{"formula": "α-cristobalite SiO2(101) with 4.9 single silanols per nm²", "case": "reaction Ga-O-H* + TiCl4 → Ga-O-TiCl3* + HCl (next cycle's ligand exchange; following O-H* + GaMe3 → O-GaMe2* + CH4 and then O-GaMe2* + H2O → O-GaMe(OH)* + CH4 and then O-GaMe(OH)* + H2O → O-Ga(OH)2* + CH4; the grafted Ga is bonded to one O and one OH of the surface), 1.63 nm² cell", "xc": "RPBE//r2SCAN+rVV10", "remark": "not checked against measurements; the starting surface has a lower form", "adsorption energy E_ads of the reactant (negative = exothermic) [eV]": 0.18, "E_rxn (non-interacting reactants to non-interacting products) [eV]": -0.13, "E(separated products) − E(separated reactants) at the best site found [eV]": -0.01, "ΔE_rxn from separated reactants to products still adsorbed on the surface [eV]": -0.06, "ΔE_des (gaseous product) [eV]": -0.07}